{"compound": "bilayer of boron phosphide on MoSSe (S-Mo-Se from the bottom) in AbA Cb stacking", "system": "stacking order: bottom → top, anions: uppercase, in-plane lattices: strained to match", "method": "rev-vdW-DF2", "remark": "not checked against measurements; sensitive to the choice of valence shells", "relative energy with respect to AbA Ba stacking [meV per unit cell]": -23.92, "van der Waals gap (distance between facing atomic planes) [Å]": 3.371}